Calculated properties

formula; symmetry; functional; calculated Eg (direct) [eV]; ρ_calc [g/cc]; energy relative to competing phases [meV/atom]
Sr2NbMoO6; I4/m; HSE06; 1.92; 5.92; -4